| Compound | Symmetry | Case | Method | Remark | Result |
|---|---|---|---|---|---|
| Na4PBr | R-3m | sulfur replacing bromine, 1/4 substitution | DFT-PBEsol | - | a-axis lattice constant 4.818 Å; lattice constant c 24.07 Å; mean distance between the dopant and its 8 nearest neighbours 2.929 Å; relative change in volume per atom -4.795 % |
| Sr4SSe3 | R-3m | (10-10) face, thickness t = 6.3 Å | DFT-PBEsol | - | CBM depth below vacuum 3.18 eV |
| PtGe2 | - | slab cut parallel to the (100) plane, film thickness ~12 Å | DFT-PBE | - | electronic DOS in a window of about ±0.2 eV centered on the Fermi energy 0.506 states/eV per atom |
| SnTiSr2O6 | I4/m | (100) face, thickness t = 11.3 Å | WC | - | IP 6.06 eV |
| SnHfS4 | C2/m | - | PBE+D3(BJ) | - | average volume per atom 22.3 A^3/atom |
| Sb2SSeTe | R3m | - | PBE+D3(BJ) | - | heat of formation -0.25 eV/atom |
| TaW2MoS8 | P-6m2 | neutral W vacancy, 36-atom cell | revTPSS | - | electronic DOS in a window of about ±0.4 eV centered on the Fermi energy 0.377 states/eV per atom |
| SnGe5Si2 | P3m1 | neutral germanium vacancy (site 2 of 5), 32-atom supercell | DFT-PBE | - | electronic DOS in a window of about ±0.4 eV centered on the Fermi energy 0.072 states/eV per atom |
| HgCd3Mg2Te6 | C2 | - | PET-MAD-S 1.6+D3(BJ) (machine-learned potential) | - | heat of formation -0.66 eV/atom |
| Ga2InN3 | P63mc | lead replacing indium, 1/6 substitution | DFT-PBEsol | - | a-axis lattice constant 3.297 Å; lattice constant c 16.35 Å; mean distance between the dopant and its 4 nearest neighbours 2.200 Å; relative change in volume per atom 1.254 % |
| α-GaN | - | (10-10) face, thickness t = 5.6 Å | PET-OMAD-S (machine-learned potential) | - | E_surf 1.58 J m-2 |
| MoW3Se5STe2 | Pm | - | r²SCAN+D3(BJ) | - | average volume per atom 21.5 A^3/atom |
| Fe2ScIn3S8 | R-3m | - | DFT-PBEsol | doubtful: it includes the strain energy of another functional's geometry | heat of formation -0.69 eV/atom |
| InAgS2 | R-3m | (11-20) face, thickness t = 7.6 Å | PET-OMat-S (machine-learned potential) | - | E_surf 0.10 J m-2 |
| TiGeSi | F222 | (110) face, thickness t = 8.5 Å | DFT-PBE | - | ⟨d_NN⟩ 2.547 Å; z_max − z_min of the slab's atomic positions 7.613 Å; shortest interatomic distance 2.501 Å |
| zincblende BP | F-43m | (110) face, thickness t = 6.4 Å | DFT-PBE | - | E_surf 1.93 J m-2 |